Computed values

Compound, System, Theory, Remark, Result
α-cristobalite SiO2(101) with 4.9 single silanols per nm², "etch step (*O)2(*S)SiF + HF(g) + NH3(g) → (*O)(*S)SiF2 + *OH + NH3(g) (HF breaking the Si-O back bond, with NH3 as the proton's relay; S in place of one of the site's O neighbours), 1.63 nm² cell", r²SCAN+rVV10, the saddle covers only a later part of the step, "r(Si-F) at the TS, bond formed 1.60 angstrom; r(N-H) at the TS, bond formed 1.01 angstrom; r(O-H) at the TS, bond formed 1.04 angstrom; r(F-H) at the TS, bond broken 2.70 angstrom; r(N-H) at the TS, bond broken 1.61 angstrom; r(Si-O) at the TS, bond broken 2.39 angstrom"
a bilayer of α-In2Se3 (fourfold side down) in AbBcA AcCbA stacking, "sites lettered from the bottom, anions in capitals", LDA, "not checked against measurements; rough, as the gap is nearly or fully closed; a layer's own planes slip at some shifts, so it may keep its form only by symmetry", "energy relative to AbBcA BaAcB stacking 93.00 meV per unit cell; interlayer distance between facing atomic planes 3.729 angstrom; out-of-plane potential difference (top minus bottom, in vacuum) -1978.7 mV"
oxygen interstitial (O_i) in amorphous InGaZnO4, mean value over the sites, HSE06 (relaxed in HSE06), "a learned potential made the glass; not checked against measurements, and a related check on crystals missed", effective correlation energy U -0.82 eV
"Ru(0001), with a quarter layer of O in hcp hollows (2×2)", "C atom (bonded to 3 H and N; one of 6 alike) of intact adsorbed SiH(NMe2)3, coverage 0.99 per nm²", RPBE ΔSCF on r²SCAN+rVV10 geometries, "not checked against measurements; at best metastable, as a reacted form is lower; the hole is probably overscreened in this small cell", "C 1s CLS (ref.: C bonded to 3 H and N in SiH(NMe2)3 gas, WF of adsorbate-free surface added) 0.20 eV"